CaPdCu4 [F-43m], on the lattice of CaPdAg4
functional: DFT (LDA)
electronic density of states near the Fermi level (within about 0.2 eV): 0.337 states/eV per atom

cubic perovskite strontium ferrate(IV) [Pm3̄m, No. 221], biaxially strained by -1.5% in the (110) plane
functional: rVV10
electronic density of states near the Fermi level (within about 0.2 eV): 0.242 states/eV per atom
spin polarization near the Fermi level: -32.42 %
highest spin magnetic moment among all atomic sites: 2.801 μ_B
energy relative to the unstrained structure: 5.901 meV atom⁻¹
average in-plane stress (tensile positive): -5.224 GPa
observed: unstrained SrFeO3 (cubic perovskite, Pm-3m): ordered moment 2.7 μB (for Fe, 77 K, stoichiometric, helical order)

diamond-cubic germanium [Fd3̄m, No. 227]
functional: DFT-PBEsol
electronic density of states near the Fermi level (within about 0.2 eV): 0.019 states/eV per atom

Pt₃Ag₂Cu [P3̄m1, No. 164]
functional: DFT-PBEsol
electronic density of states near the Fermi level (within about 0.2 eV): 0.417 states/eV per atom

AuGeAs2 [C2/m], +1.5% biaxial strain in the (010) plane, other dimensions held
functional: DFT (LDA)
electronic density of states near the Fermi level (within about 0.2 eV): 0.354 states/eV per atom
Fermi velocity averaged over the Fermi surface: 8.741 10⁵ m/s

Rh₂Ni₂Mg₃In [Fmmm, No. 69], biaxially strained by -3% in the (100) plane
functional: r2SCAN+rVV10
electronic density of states near the Fermi level (within about 0.2 eV): 0.279 states/eV per atom
energy relative to the unstrained structure: 15.66 meV atom⁻¹
average in-plane stress (tensile positive): -5.602 GPa

WCu₂Ag [P4/mmm, No. 123]
functional: DFT-r2SCAN
electronic density of states near the Fermi level (within about 0.2 eV): 0.505 states/eV per atom
Fermi velocity averaged over the Fermi surface: 5.090 10⁵ m/s
ħω_p (directional average): 5.966 eV
basal-plane Drude plasma energy ħω_p: 6.660 eV
Drude ħω_p (c-axis component): 4.251 eV
orientationally averaged ρλ figure of merit: 10.03 10⁻¹⁶ Ω m²

Rh2In3 [P-3m1], at 4 GPa
functional: DFT (LDA)
electronic density of states near the Fermi level (within about 0.2 eV): 0.633 states/eV per atom

BaCaPd [P2₁/m, No. 11]
functional: vdW-DF3-opt2
electronic density of states near the Fermi level (within about 0.2 eV): 0.498 states/eV per atom

Cd₂MgSe₂Te [Immm, No. 71], using the Pb₂MgSe₂Te cell parameters
functional: DFT-HSE06
electronic density of states near the Fermi level (within about 0.2 eV): 0.041 states/eV per atom

In₄AlN₄Sb [R3m, No. 160]
functional: DFT-r2SCAN
remark: doubtful
electronic density of states near the Fermi level (within about 0.2 eV): 0.163 states/eV per atom

Mg3Pd3In [R-3m]
functional: DFT-PBEsol
electronic density of states near the Fermi level (within about 0.2 eV): 0.369 states/eV per atom
Hill shear modulus: 28.20 GPa
Young's modulus (Voigt–Reuss–Hill average): 76.89 GPa
elastic stiffness c11: 155.0 GPa
elastic stiffness c12: 78.64 GPa
elastic stiffness c13: 60.51 GPa

Ir₂AgZn₃ [Cmmm, No. 65]
functional: optB86b-vdW
electronic density of states near the Fermi level (within about 0.2 eV): 0.207 states/eV per atom

InGa3P2Sb2 [Pm], -1.5% uniaxial strain along [100]
functional: DFT-r2SCAN
electronic density of states near the Fermi level (within about 0.2 eV): 0.027 states/eV per atom
energy relative to the unstrained structure: 2.253 meV atom⁻¹
σ (uniaxial, tension positive): -1.892 GPa

MgCuZnCdSe4 [I-4], at 6 GPa
functional: DFT-PBEsol
electronic density of states near the Fermi level (within about 0.2 eV): 0.552 states/eV per atom

PdGeSi [I4mm, No. 107]
functional: OFR2
electronic density of states near the Fermi level (within about 0.2 eV): 0.471 states/eV per atom
Fermi velocity averaged over the Fermi surface: 8.137 10⁵ m/s

PdAu2Zn2 [R-3m]
functional: DFT-PBEsol
electronic density of states near the Fermi level (within about 0.2 eV): 0.220 states/eV per atom
Hill shear modulus: 40.20 GPa
Young's modulus (Voigt–Reuss–Hill average): 110.9 GPa
elastic stiffness c11: 247.1 GPa
elastic stiffness c12: 136.9 GPa
elastic stiffness c13: 113.0 GPa

TiNbGe₂Si₂ [C2, No. 5]
functional: r2SCAN+rVV10+SOC
electronic density of states near the Fermi level (within about 0.2 eV): 0.277 states/eV per atom

AgAl₃ [Pmmm, No. 47]
functional: rev-vdW-DF2
electronic density of states near the Fermi level (within about 0.2 eV): 0.327 states/eV per atom

CaGa6 [P4/mmm]
functional: r2SCAN+SOC
electronic density of states near the Fermi level (within about 0.2 eV): 0.285 states/eV per atom

TiNbCr4 [F-43m]
functional: LDA (VWN)
electronic density of states near the Fermi level (within about 0.2 eV): 0.703 states/eV per atom

Nb₄Ni [C2/m, No. 12]
functional: DFT-r2SCAN
electronic density of states near the Fermi level (within about 0.2 eV): 0.919 states/eV per atom

Ca₆Mg₂N [Fm3̄m, No. 225]
functional: r2SCAN+D4
electronic density of states near the Fermi level (within about 0.2 eV): 0.739 states/eV per atom

TiMo₂TaSi₄ [Pmm2, No. 25]
functional: DFT (LDA)
electronic density of states near the Fermi level (within about 0.2 eV): 0.489 states/eV per atom

ordered Na₀.₅Rb₀.₅Au [P4/mmm, No. 123]
functional: r2SCAN+D3(BJ)
electronic density of states near the Fermi level (within about 0.2 eV): 0.096 states/eV per atom

Si4C3Ge [P-43m], +1.5% biaxial strain in the (001) plane
functional: PBEsol+D3(BJ)
remark: doubtful: the k-mesh, or the interpolation on it, may be too coarse
electronic density of states near the Fermi level (within about 0.2 eV): 0.142 states/eV per atom

Co₂SnGe₂ [P3̄m1, No. 164]
functional: DFT-HSE06
electronic density of states near the Fermi level (within about 0.2 eV): 0.357 states/eV per atom

Ta₄W₃ [I4/mmm, No. 139]
functional: WC
electronic density of states near the Fermi level (within about 0.2 eV): 0.856 states/eV per atom

Ir₂In₂B [Immm, No. 71]
functional: DFT-HSE06
electronic density of states near the Fermi level (within about 0.2 eV): 0.263 states/eV per atom

Ge₇C [Pmm2, No. 25]
functional: DFT (LDA)
electronic density of states near the Fermi level (within about 0.2 eV): 0.067 states/eV per atom

Hf₆NiSb₂ [P6̄2m, No. 189]
functional: DFT-PBEsol
electronic density of states near the Fermi level (within about 0.2 eV): 0.589 states/eV per atom

Zr₃PdAl₃Si₂ [P6̄2m, No. 189]
functional: optB86b-vdW
electronic density of states near the Fermi level (within about 0.2 eV): 0.682 states/eV per atom